We ran r²SCAN+rVV10 on CsNb6I11 in P6_322 and found that its absolute value of the nuclear quadrupole coupling constant of niobium is 75.6 MHz and its frequency of the uppermost Nb NQR line is 12.4 MHz.
When TiTaCAs in P6_3mc is calculated with r2SCAN, the absolute value of the nuclear quadrupole coupling constant of arsenic is 33.2 MHz and the frequency of the uppermost As NQR line is 16.6 MHz.
When TaCu2Zn3 in P4/mmm is calculated with r2SCAN, the absolute value of the nuclear quadrupole coupling constant of copper is 3.87 MHz and the frequency of the uppermost Cu NQR line is 1.93 MHz.
We ran r²SCAN+rVV10 on BaMg2Bi2 in Fddd and found that its absolute value of the nuclear quadrupole coupling constant of magnesium is 1.49 MHz, its frequency of the uppermost Mg NQR line is 0.447 MHz, its V_zz(Bi) is -8.00 ×10²¹ V/m², its EFG asymmetry (Bi) is 0.19, its absolute value of the nuclear quadrupole coupling constant of bismuth is 81.7 MHz and its frequency of the uppermost Bi NQR line is 13.6 MHz.
We ran r2SCAN on SrLa8Co4 in I4/m and found that its absolute value of the nuclear quadrupole coupling constant of cobalt is 24.9 MHz and its frequency of the uppermost Co NQR line is 5.33 MHz.
When Lu2Co2Pb in Cmmm is calculated with r2SCAN, the absolute value of the nuclear quadrupole coupling constant of cobalt is 23.6 MHz, the frequency of the uppermost Co NQR line is 4.58 MHz, the V_zz(Pb) is -32.4 ×10²¹ V/m² and the EFG asymmetry (Pb) is 0.06.
We ran r2SCAN on Ni3Cu2Zn2 in C2/m and found that its absolute value of the nuclear quadrupole coupling constant of zinc is 4.49 MHz and its frequency of the uppermost Zn NQR line is 1.22 MHz.
We ran r2SCAN on La2Pd4Zn3In in P-4m2 and found that its absolute value of the nuclear quadrupole coupling constant of indium is 137 MHz and its frequency of the uppermost In NQR line is 22.9 MHz.
When Ca3MgIn2 in P4/mmm is calculated with r2SCAN, the absolute value of the nuclear quadrupole coupling constant of indium is 35.6 MHz and the frequency of the uppermost In NQR line is 5.94 MHz.
We ran r²SCAN+U on LiBaVF6 in C2 and found that its absolute value of the nuclear quadrupole coupling constant of barium is 47.0 MHz, its frequency of the uppermost Ba NQR line is 23.5 MHz, its V_zz(V) is 7.55 ×10²¹ V/m², its EFG asymmetry (V) is 0.78, its absolute value of the nuclear quadrupole coupling constant of vanadium is 9.49 MHz and its frequency of the uppermost V NQR line is 1.90 MHz.
We ran r2SCAN on RbH3Cl4 in R-3c and found that its absolute value of the nuclear quadrupole coupling constant of hydrogen is 0.110 MHz and its frequency of the uppermost H NQR line is 0.083 MHz.
When KLi2AgI4 in I-42m is calculated with r²SCAN+rVV10, the absolute value of the nuclear quadrupole coupling constant of lithium is 0.142 MHz, the frequency of the uppermost Li NQR line is 0.071 MHz, the V_zz(Ag) is 1.31 ×10²¹ V/m², the EFG asymmetry (Ag) is 0.00, the V_zz(I) is -12.2 ×10²¹ V/m² and the EFG asymmetry (I) is 0.21.
When Hf2TiRh3 in Immm is calculated with r2SCAN, the absolute value of the nuclear quadrupole coupling constant of titanium is 11.0 MHz and the frequency of the uppermost Ti NQR line is 2.17 MHz.
We ran r2SCAN on MgGaAlGe in R3m and found that its absolute value of the nuclear quadrupole coupling constant of gallium is 16.4 MHz, its frequency of the uppermost Ga NQR line is 8.18 MHz, its V_zz(Al) is 0.65 ×10²¹ V/m², its EFG asymmetry (Al) is 0.00, its absolute value of the nuclear quadrupole coupling constant of aluminum is 2.31 MHz and its frequency of the uppermost Al NQR line is 0.692 MHz.
We ran r2SCAN on Sc2ZrS3 in P6_3/mmc and found that its absolute value of the nuclear quadrupole coupling constant of zirconium is 10.7 MHz and its frequency of the uppermost Zr NQR line is 3.20 MHz.
We ran r2SCAN on Ca8Pd2Al in C2/m and found that its absolute value of the nuclear quadrupole coupling constant of aluminum is 1.43 MHz and its frequency of the uppermost Al NQR line is 0.397 MHz.
When KLiZrSe3 in P2_1/m is calculated with r²SCAN+rVV10, the absolute value of the nuclear quadrupole coupling constant of lithium is 0.027 MHz, the frequency of the uppermost Li NQR line is 0.014 MHz, the V_zz(Zr) is -3.22 ×10²¹ V/m², the EFG asymmetry (Zr) is 0.26, the absolute value of the nuclear quadrupole coupling constant of zirconium is 13.7 MHz and the frequency of the uppermost Zr NQR line is 4.06 MHz.
When LaNiNpO6 in P-31c is calculated with r²SCAN+U, the absolute value of the nuclear quadrupole coupling constant of nickel is 2.23 MHz, the frequency of the uppermost Ni NQR line is 1.11 MHz, the V_zz(O) is -3.13 ×10²¹ V/m², the EFG asymmetry (O) is 0.90, the absolute value of the nuclear quadrupole coupling constant of oxygen is 1.94 MHz and the frequency of the uppermost O NQR line is 0.521 MHz.
We ran r2SCAN on Sc2Mg in I4/mmm and found that its absolute value of the nuclear quadrupole coupling constant of magnesium is 2.11 MHz and its frequency of the uppermost Mg NQR line is 0.634 MHz.
We ran r2SCAN on Nb2O3F3 in R-3m and found that its absolute value of the nuclear quadrupole coupling constant of oxygen is 0.828 MHz, its frequency of the uppermost O NQR line is 0.247 MHz, its V_zz(F) is 8.51 ×10²¹ V/m² and its EFG asymmetry (F) is 0.02.
When CaHfIr2 in P4/mmm is calculated with r2SCAN, the absolute value of the nuclear quadrupole coupling constant of hafnium is 220 MHz and the frequency of the uppermost Hf NQR line is 47.2 MHz.
When LiBeBO3 in P-1 is calculated with r2SCAN, the absolute value of the nuclear quadrupole coupling constant of beryllium is 0.431 MHz, the frequency of the uppermost Be NQR line is 0.239 MHz, the V_zz(B) is 2.77 ×10²¹ V/m², the EFG asymmetry (B) is 0.24, the absolute value of the nuclear quadrupole coupling constant of boron is 2.72 MHz and the frequency of the uppermost B NQR line is 1.37 MHz.
When BaAu6Bi2 in Immm is calculated with r²SCAN+rVV10, the absolute value of the nuclear quadrupole coupling constant of bismuth is 429 MHz and the frequency of the uppermost Bi NQR line is 70.0 MHz.
When SrSc2Zn9 in R-3m is calculated with r2SCAN, the absolute value of the nuclear quadrupole coupling constant of scandium is 5.54 MHz and the frequency of the uppermost Sc NQR line is 1.19 MHz.